- supported Al_5 cluster on bare TiN(111), Ti-terminated, most stable 3D or vertical isomer: GGA-PBEsol (remark: the slab's magnetism may be an artefact) d_min(Al-Al) in the cluster 2.58 Å, distance to the nearest surface Ti atom 2.60 Å, cluster net charge from Bader analysis -1.57 e, Hirshfeld-partitioned net spin moment on the supported cluster 0.0 μB, cluster adhesion energy referenced to the unrelaxed gas-phase cluster in its supported shape (positive means bound) 11.16 eV
- adsorbed Al cluster of size n = 5 on Cu(111), lowest-energy flat-lying configuration: r2SCAN+rVV10 d_min(Al-Al) in the cluster 2.65 Å, distance to the nearest surface Cu atom 2.39 Å, cluster net charge from Bader analysis 3.10 e, Hirshfeld-partitioned net spin moment on the supported cluster 0.0 μB, cluster adhesion energy referenced to the unrelaxed gas-phase cluster in its supported shape (positive means bound) 9.85 eV
- 3-atom Al nucleus on H-terminated Si(111) (1 H per top Si), most stable 3D or vertical isomer: r2SCAN+rVV10 d_min(Al-Al) in the cluster 2.49 Å, distance to the nearest surface H atom 1.85 Å, Hirshfeld-partitioned net spin moment on the supported cluster 0.9 μB, cluster adhesion energy referenced to the unrelaxed gas-phase cluster in its supported shape (positive means bound) 0.63 eV
- 6-atom aluminum nucleus on the clean distorted cubic TaN(100) surface, most stable 3D or vertical isomer: GGA-PBEsol (remark: a soft, vacancy-free slab, unlike the real crystal) d_min(Al-Al) in the cluster 2.55 Å, distance to the nearest surface N atom 1.97 Å, cluster net charge from Bader analysis 2.49 e, Hirshfeld-partitioned net spin moment on the supported cluster 0.0 μB, cluster adhesion energy referenced to the unrelaxed gas-phase cluster in its supported shape (positive means bound) 10.83 eV
- a 4-atom Al cluster on bare tetragonal W2N(001), of the β-Mo2N type, lowest flat-lying form: GGA-PBEsol (remark: the surface is metastable, as it has a lower form) d_min(Al-Al) in the cluster 2.93 Å, distance to the nearest surface N atom 1.94 Å, cluster net charge from Bader analysis 3.05 e, Hirshfeld-partitioned net spin moment on the supported cluster 0.0 μB, cluster adhesion energy referenced to the unrelaxed gas-phase cluster in its supported shape (positive means bound) 13.00 eV
- 6-atom aluminum cluster supported on bare β-Mo2N(001), most stable 3D or vertical isomer: GGA-PBEsol d_min(Al-Al) in the cluster 2.62 Å, distance to the nearest surface N atom 1.96 Å, cluster net charge from Bader analysis 2.76 e, Hirshfeld-partitioned net spin moment on the supported cluster 0.0 μB, cluster adhesion energy referenced to the unrelaxed gas-phase cluster in its supported shape (positive means bound) 13.89 eV
- cluster of 5 Al atoms on adsorbate-free Ge(100) in the p(2×2) buckled-dimer reconstruction, most stable 3D or vertical isomer: r2SCAN+rVV10 d_min(Al-Al) in the cluster 2.50 Å, distance to the nearest surface Ge atom 2.43 Å, cluster net charge from Bader analysis 3.31 e, Hirshfeld-partitioned net spin moment on the supported cluster 0.5 μB, cluster adhesion energy referenced to the unrelaxed gas-phase cluster in its supported shape (positive means bound) 8.56 eV
- Al_3 on clean MgO(100), lowest-energy flat-lying configuration: r2SCAN+rVV10 d_min(Al-Al) in the cluster 2.65 Å, distance to the nearest surface O atom 1.95 Å, cluster net charge from Bader analysis 0.35 e, Hirshfeld-partitioned net spin moment on the supported cluster 0.7 μB, cluster adhesion energy referenced to the unrelaxed gas-phase cluster in its supported shape (positive means bound) 3.18 eV